{"formula": "Ba2Ca2SbTe2Cl", "sg": "I4/mmm", "xc": "PET-MAD-S 1.6 (machine-learned potential)", "remark": "doubtful: the cell and its end members may not have kept one structure", "energy of mixing from Ba4SbTe2Cl and Ca4SbTe2Cl in the I4/mmm structure [meV/atom]": 47.44}
{"formula": "BaCa3SbTe2Cl", "sg": "Immm", "xc": "DFT (LDA)", "remark": "doubtful: it includes the strain energy of another functional's geometry", "energy of mixing from Ba4SbTe2Cl and Ca4SbTe2Cl in the I4/mmm structure [meV/atom]": 35.53}